r2SCAN+SOC run on Cu2Sc2S3Te (#5) finished: ΔH_f = -1.28 eV atom⁻¹
PET-OMat-S (machine-learned potential) run on LaAu2Ag2 (#139) finished: ΔH_f = -0.46 eV atom⁻¹
WC run on V6ZnSb (Pm-3) (remark: doubtful: it includes the strain energy of another functional's geometry) finished: ΔH_f = -0.05 eV atom⁻¹
r²SCAN run on Mg3ZrSc2Pd6 (#71) finished: ΔH_f = -0.80 eV atom⁻¹
PBEsol run on Ag3NbSe2Te2 (#35) finished: ΔH_f = -0.30 eV atom⁻¹
rev-vdW-DF2 run on Hg4ZnSe2Te3 (Imm2) finished: ΔH_f = -0.24 eV atom⁻¹
r2SCAN+rVV10 run on Y2AlInI8 (#2) finished: ΔH_f = -1.39 eV atom⁻¹
HSE06 run on Sc3C2 (#166) (remark: doubtful: it includes the strain energy of another functional's geometry) finished: ΔH_f = -0.60 eV atom⁻¹
r2SCAN+rVV10 run on LaNiAs (#109) finished: ΔH_f = -1.18 eV atom⁻¹
LDA run on SiGe (#24) finished: ΔH_f = 0.01 eV atom⁻¹
r²SCAN run on Sc2AuO2 (#139) finished: ΔH_f = -2.75 eV atom⁻¹
r²SCAN run on B2NP (P3m1) finished: ΔH_f = -0.32 eV atom⁻¹
optB88-vdW run on Ta3Nb2W (#65) (remark: doubtful: it includes the strain energy of another functional's geometry) finished: ΔH_f = -0.03 eV atom⁻¹
r²SCAN run on LiCuAl2Se4 (I-4) finished: ΔH_f = -1.01 eV atom⁻¹
SevenNet-l3i5 (machine-learned potential) run on Hf2ZrN4 (#12) finished: ΔH_f = -1.67 eV atom⁻¹
PET-OMAD-S (machine-learned potential) run on GaAl4AsSb4 (#160) finished: ΔH_f = -0.14 eV atom⁻¹
optB88-vdW run on Pt2ZrS4Te2 (P3m1) finished: ΔH_f = -0.75 eV atom⁻¹
r²SCAN run on Sr2InSi (Amm2) finished: ΔH_f = -0.54 eV atom⁻¹
PBEsol run on Cu2ZnGeTe2Se2 (#1) finished: ΔH_f = -0.23 eV atom⁻¹
MACE-MPA-0 (machine-learned potential) run on LiBaScSb2 (I-4m2) finished: ΔH_f = -0.88 eV atom⁻¹
PBEsol run on Ga4AlAs2Sb3 (Imm2) finished: ΔH_f = -0.19 eV atom⁻¹
MACE-MPA-0 (machine-learned potential) run on Y3ZnGa3Ge2 (P-62m) finished: ΔH_f = -0.64 eV atom⁻¹
AM05 run on Ti2Sn (#194) finished: ΔH_f = -0.40 eV atom⁻¹
optB88-vdW run on MgRu2Ge2 (I4/mmm) finished: ΔH_f = -0.11 eV atom⁻¹
r2SCAN+SOC run on Heusler LuCu2In (Fm-3m) finished: ΔH_f = -0.35 eV atom⁻¹
SevenNet-l3i5 (machine-learned potential) run on Sr3CaCl4Br4 (Cm) finished: ΔH_f = -2.35 eV atom⁻¹
optB88-vdW run on Au2Cd3 (#166) finished: ΔH_f = -0.07 eV atom⁻¹
SCAN+rVV10 run on Ti4GaSnN2 (#187) (remark: doubtful: it includes the strain energy of another functional's geometry) finished: ΔH_f = -1.31 eV atom⁻¹
LDA run on ZnCdCu4O6 (#25) finished: ΔH_f = -1.02 eV atom⁻¹
SevenNet-l3i5 (machine-learned potential) run on BaCO3 (Ama2) finished: ΔH_f = -2.23 eV atom⁻¹; vs lab value: BaCO3 (witherite, Pnma): formation enthalpy -1213 kJ/mol
HSE06 run on Cd2HgSSe2 (#1) finished: ΔH_f = -0.61 eV atom⁻¹
WC run on La4YSi2O12 (#8) (remark: doubtful: it includes the strain energy of another functional's geometry) finished: ΔH_f = -3.24 eV atom⁻¹